Q: What does r²SCAN+rVV10 give for 1T-niobium disulphide?
A: The DOS near EF (about ±0.4 eV) is 0.517 states/eV per atom.

Task: estimate the PET-OMat-S+D3(BJ) (machine-learned potential) result for NbTe₂Br₂ (space group P1̄, #2) (under biaxial strain of +4.5% in the (001) plane, other dimensions fixed).
Answer: frequency of the lowest Γ-point optical mode (negative values denote imaginary frequencies) 50.44 cm⁻¹

Task: estimate the optB88-vdW result for CrMn₂Ni (space group P4/mmm, #123) (ε_[100] = -0.75%, uniaxial) (remark: doubtful).
Answer: DOS near EF (about ±0.2 eV) 0.971 states/eV per atom, average Fermi velocity 2.220 10⁵ m/s, degree of spin polarisation around EF -18.16 % and largest local spin magnetic moment μ_spin 3.095 μB

Q: What does DFT-r2SCAN give for Na₂AcLuTe₄ (space group P2/m, #10) (remark: doubtful)?
A: The average electron effective mass is 0.45 mₑ.

Task: estimate the PET-MAD-S 1.6 (machine-learned potential) result for Al7P2As3Sb2 (space group R3m) (+3% biaxial strain in the (10-10) plane).
Answer: strain energy per atom 17.04 meV per atom and average in-plane stress (σxx + σyy)/2 (tensile > 0) 3.717 GPa

Q: What does HSE06+D3(BJ) give for ordered PtS₀.₅Se₁.₂₅Te₀.₂₅ (space group P3m1, #156) (+1% (0001) biaxial strain) (remark: doubtful: it relaxed to a cell whose proportions differ from the given one's by over 8%)?
A: The atomic volume is 19.0 Å3/atom.

Q: What does WC give for VPt3 (space group Pm-3m) (+1.5% uniaxial strain along [001])?
A: The calculated bandgap energy is 0.00 eV.

Task: estimate the SevenNet-l3i5 (machine-learned potential) result for AlGa₃GeO₈ (space group Cm, #8).
Answer: E_form -2.03 eV/atom